First-principles data

SevenNet-l3i5 (machine-learned potential) run on CuIn₂Sn₂ (C2/c) finished: incompressibility = 49 GPa
MACE-MPA-0 (machine-learned potential) run on NiCu₄Al₇ (Pmmm) finished: incompressibility = 102 GPa
DFT-PBEsol run on In₄PAs₂Sb (P3m1) finished: incompressibility = 53 GPa
DFT-PBE run on Li₂SnF₆ (P3̄1m) finished: incompressibility = 55 GPa
MACE-MPA-0 (machine-learned potential) run on Ag₂Cu₃PdSn₂ (Pm) finished: incompressibility = 92 GPa
MACE-MPA-0 (machine-learned potential) run on InAlS3 (C2/m) finished: incompressibility = 61 GPa
EAM (force field) run on hcp Ru (P63/mmc), at 4 GPa finished: incompressibility = 798 GPa [expt.: Ru (hcp, P63/mmc) at ambient pressure: bulk modulus = 327 GPa]
PET-OMat-S (machine-learned potential) run on zinc-blende ZnS (F-43m) finished: incompressibility = 69 GPa [expt.: bulk modulus = 76.6 GPa (β)]
DFT-PBEsol run on Pt (Fm3̄m) finished: incompressibility = 290 GPa [expt.: bulk modulus = 278.3 GPa (298 K, isothermal)]
DFT-PBEsol run on Ni₂ZnPb (Fm3̄m) finished: incompressibility = 130 GPa
MACE-MPA-0 (machine-learned potential) run on L12 Pt₃Ga finished: incompressibility = 212 GPa
PET-OMat-S+D3(BJ) (machine-learned potential) run on GaSb3SeTe5 (Pm) finished: incompressibility = 33 GPa
PBE+D3(BJ) run on SnPtS₄ (P3m1) finished: incompressibility = 44 GPa
PET-OMat-S (machine-learned potential) run on Fe₄CoPdNi₂ (Amm2) finished: incompressibility = 151 GPa
SevenNet-0 (machine-learned potential) run on HfTiMo2N4 (Pmm2) finished: incompressibility = 290 GPa
PET-MAD-S 1.6 (machine-learned potential) run on AlB₄As₅ (R3m) finished: incompressibility = 109 GPa
DFT-PBE run on sulvanite-type Cu₃TaTe₄ finished: incompressibility = 29 GPa
MACE-MPA-0 (machine-learned potential) run on Cu2InAlO5 (P63/mmc) finished: incompressibility = 147 GPa
SevenNet-0 (machine-learned potential) run on ordered PdGe₀.₂₅Si₀.₇₅ (Pmc2₁) (remark: doubtful: it relaxed to a cell whose proportions differ from the given one's by over 8%) finished: incompressibility = 130 GPa
MACE-MPA-0 (machine-learned potential) run on FeMn₂CSn (P4/mmm) finished: incompressibility = 137 GPa
PET-MAD-S 1.6 (machine-learned potential) run on rock-salt LaSb finished: incompressibility = 47 GPa [expt.: bulk modulus = 71.5 GPa]
DFT-PBEsol run on ordered Ge₀.₁₂₅Si₀.₈₇₅ (Pm), lattice fixed to that of SnSi₇ finished: incompressibility = 70 GPa
DFT-PBEsol run on LiAg₂In (Fm3̄m), lattice fixed to that of LiAg₂Ge finished: incompressibility = 123 GPa
DFT-PBE run on HgBi₂ (P6/mmm) finished: incompressibility = 42 GPa